Calculated properties

r2SCAN+rVV10 run on NaReSiO6 (space group P2/c) finished: formation energy = -2.30 eV/atom